Calculated properties

Q: What does DFT (r2SCAN) give for NaCu4Se3 in P4/mmm, no. 123?
A: The E_form is -0.39 eV atom⁻¹.

Q: What does DFT (PBE) give for Mn2AuAl in P4/mmm, no. 123 (remark: doubtful: it includes the strain energy of another functional's geometry)?
A: The E_form is -0.12 eV atom⁻¹.